formation of Ga(OH)3(H2O) and SnCl(OH)3 from HCl and Sn(OH)3(OGa(OH)2(H2O)) in an aqueous medium, undissociated molecules at 1 mol/L in pure water, no explicit solvent by LC-ωPBE-D3(BJ)/SMD//B3LYP-D4 (remark: checked against only a few measurements) -> free energy of reaction ΔG_r (T = 25 °C) -52.5 kJ/mol
β-trisilicon tetranitride, defect pair of a vacant Si site and a vacant N site (Va_Si–Va_N), charge +1, spin 1, on the N site with 3 Si at a mean 1.73 Å, about C1 symmetry, nucleus: N with 2 Si at 1.71 to 1.72 Å, 3.02 Å from the atom with the most spin by HSE06 -> PAW-sphere p spin population of the atom 0.508 electrons
the gas-phase dissociation TiClBr3⁻ → TiBr3 + Cl⁻ by ωB97M-V//ωB97X-D3(BJ) (remark: not checked against measurements; unsure, as CCSD(T) disagrees) -> energy change on dissociation at 0 K 3.26 eV
Si0.5Ge0.5(100)-(2×1):H with one H per dimer atom, O atom (in C7H7O; bonded to C, and to Si of the surface) of reacted benzaldehyde (turned into C7H7O (with H from the slab, on Si)), coverage 0.82 per nm² by PBEsol ΔSCF on r2SCAN+rVV10 geometries (remark: not checked against measurements; one random arrangement of the alloy; other products may be lower) -> core-level O 1s binding-energy shift (relative to O bonded to C in gaseous benzaldehyde) -1.02 eV
Σ = 3 (110)/(114)[1-10] asymmetrical tilt boundary in CsCl-type IrAl by PBEsol (remark: not checked against measurements) -> grain boundary energy 1.276 J/m²
BH adsorbed on the Ru(10-11) surface by r2SCAN+rVV10//rev-vdW-DF2 (remark: the same calculation in rev-vdW-DF2 missed its lab check) -> E_f (vs. BH3(g), H2(g)) -2.63 eV
the gas-phase dissociative electron attachment e⁻ + InH3(NH3) → InH3⁻ + NH3 by r2SCAN-D4//ωB97X-D3(BJ) (remark: not checked against measurements) -> thermochemical threshold at 0 K 0.08 eV
amorphous HfO2 with 6.7 OH per nm², reaction [C2H5O]* + Hf(OtBu)4 → OtBu* + [C2H5O]Hf(OtBu)3 (Hf(OtBu)4 = tetrakis(tert-butoxo)hafnium) at a full inhibitor layer of ethanol (bound by EtOH + OH* → C2H5O* + H2O; 5.9 per nm²), 1.19 nm² cell, gas at 10 Pa by transition-state theory on rev-vdW-DF2//r2SCAN+rVV10 (remark: not checked against measurements; from a constrained structure, not a true saddle; one patch of a glass that a learned potential made; the constraint may raise the top; with estimated vibrations) -> log10 of the reaction probability per impingement at T = 250 °C -33.6
c-diindium trioxide, defect pair of the O self-interstitial and Ga replacing In (O_i–Ga_In), charge 0, on the In site with 6 O at 2.13 to 2.23 Å by r2SCAN (remark: such values missed their lab check, which had only other elements) -> In 3d binding energy shift relative to defect-free bulk in the initial-state approximation (single atom 4.1 Å from the defect centre) -0.14 eV
OH-covered am-SiO2 in a rearranged geometry, with 0.7 × 10¹⁴ OH/cm² replaced by Cl, 1.45 nm² cell by RPBE//r2SCAN+rVV10 (remark: one patch of a glass that a learned potential made) -> surface-modification-induced change in vacuum level relative to the electrostatic potential at the slab center 0.11 eV
amorphous ternary oxide containing indium and gallium in a mole ratio of 1 to 5, H atom (neighbours Ga at 1.57 Å (which has 4 O); nearest O at 2.74 and 2.82 Å) at an O vacancy holding one H (charge -1; as H on metal; the missing O was bonded to 1 In and 2 Ga; nearest metals Ga at 1.9 Å, In at 2.0 Å, Ga at 2.4 Å, Ga at 3.4 Å and Ga at 3.6 Å) by HSE06 on r2SCAN geometries (remark: such values missed their lab check, which had only other elements; a learned potential made the glass; metals trap two of the electrons, and in HSE06 such forms are almost never as stable as charge +1) -> ²H quadrupolar coupling constant (C_Q) 0.072 MHz, EFG asymmetry parameter η 0.06
amorphous Al2O3 with a surface OH concentration of 7.2 × 10¹⁴ cm⁻², etch step *Al + *OH + HCl(g) → *Al-Cl + H2O(g) (HCl turning OH into H2O), 1.11 nm² cell by r2SCAN+rVV10 (remark: one patch of a glass that a learned potential made; the saddle covers only a later part of the step; the surface is metastable, as it has a lower form) -> q_Bader(Al, reacting atom) at the TS 2.59 e, q_Bader(O, reacting atom) at the TS -1.33 e, q_Bader(Cl, reacting atom) at the TS -0.78 e, q_Bader(H, reacting atom) at the TS 0.62 e
gas-phase dissociation Se(OMe) → Se + OCH3 by PBE0-D3(BJ)//ωB97X-D3(BJ) (remark: not checked against measurements) -> BDE(0 K) 2.32 eV
breakup of an adsorbed H2 molecule into 2 surface-bound hydrogen atoms on the Si-terminated (011) face of PtSi (unit cell edges b < a < c) by harmonic transition-state theory on optB88-vdW//rev-vdW-DF2 (remark: the same calculation in rev-vdW-DF2 missed its lab check on barriers) -> decadic logarithm of the forward rate coefficient in s⁻¹ at 200 °C 5.3, decadic logarithm of the forward rate coefficient in s⁻¹ at 300 °C 6.1, decadic logarithm of the forward rate coefficient in s⁻¹ at 400 °C 6.6, 300 °C reverse rate constant per site at unit coverages, log10(k/s⁻¹) -1.0, log₁₀ of the surface reaction probability per collision from the gas phase at 300 °C -5.5
Σ75 (7-51)[11-2] symmetric tilt grain boundary in diamond-cubic Si by r2SCAN (remark: not checked against measurements) -> work of separation of the interface 2.96 J/m²
atomic Si adsorbed on Si-terminated tetragonal MoSi2(112) by optB88-vdW//rev-vdW-DF2 (remark: the same calculation in rev-vdW-DF2 missed its lab check) -> E_f (vs. SiH4(g), H2(g)) -0.02 eV